Simulation summary

1. BaLa2ZnO5 (I4/mcm): py-sc-fermi, on r2SCAN's energies with HSE06's band edges (remark: or less) log10 valence-band hole density (cm⁻³, T = 700 K) 12.6